First-principles data

Within LDA, LiPdGa2 (space group Pm-3m) is found to have a density of states within about 0.4 eV of the Fermi level of 0.315 states/eV per atom.

Hf8C5 (space group R-3m) (on the lattice of Ti8C5) was studied in PBEsol+SOC, where its density of states within about 0.4 eV of the Fermi level equals 0.384 states/eV per atom.

Within LDA, Ca3Cu2O4Cl2 (space group I4/mmm) (+2.4% uniaxial strain along [001]) is found to have a density of states within about 0.4 eV of the Fermi level of 0.140 states/eV per atom.

Within revPBE, Au3CuSn4 (space group Pmma) (+1% uniaxial strain along [001]) is found to have a density of states within about 0.4 eV of the Fermi level of 0.361 states/eV per atom.